First-principles data

formula, space group, method, result
Sc₃AlO₆(213̄4) slab, "R3̄, #148", "G0W0@r2SCAN, with the vacuum from r2SCAN", G0W0 ionization potential of the most stable surface 7.57 eV; depth of the G0W0 conduction band minimum below the vacuum level at the most stable surface 0.31 eV
Ba₂BeSiO₂N₂(100) slab, "C2, #5", band alignment in G0W0 (on r2SCAN's bands), G0W0 ionization potential of the most stable surface 2.87 eV; electron affinity from one-shot GW -1.89 eV